Crystal & Space group & System & Functional & Remark & Result \\
\hline
Ti$_2$C & I4$_1$/amd & titanium-site zinc, 1 in 16 & DFT-PBEsol & - & average DOS within approximately ±0.4 eV of the Fermi level 0.606 states/eV per atom \\
TlBr & Cmcm & - & r2SCAN+rVV10 & - & unit-cell edge length a 4.313 Å; length of lattice vector b 12.24 Å; unit-cell parameter c 4.979 Å \\
Ti$_3$Pd$_5$ & P4/mmm & titanium-site chromium (next to 10 Pd and 4 Ti), 1 in 12 & DFT (r2SCAN) & - & unit-cell edge length a 3.276 Å; unit-cell parameter c 11.46 Å; average distance from the dopant site to its 14 nearest neighbors 2.911 Å; ΔV/V (per-atom volumes) -0.220 % \\
MgV$_2$O$_2$F$_8$ & - & two-dimensional structure & DFT (r2SCAN) & - & electron affinity χ 6.4 eV \\
Zr$_2$Mo$_3$Ge$_4$ & P2$_1$/c & (100) surface, 12.8 Å film & DFT-PBEsol & - & average DOS within approximately ±0.2 eV of the Fermi level 0.714 states/eV per atom \\
HfTe$_5$ & - & neutral vacant tellurium site (site 2 of 5) in a sheet, 30-atom cell, Hf-rich & DFT-PBEsol & - & energy of formation 0.1 eV \\
body-centered cubic Mo & - & - & HISS & - & average DOS within approximately ±0.4 eV of the Fermi level 0.432 states/eV per atom \\
MnAl$_5$ & P2$_1$/m & neutral native aluminum interstitial, 36-atom cell, Al-rich & SevenNet-l3i5 (machine-learned potential) & doubtful: it relaxed to a cell whose proportions differ from the given one's by over 8% & energy of formation 1.9 eV \\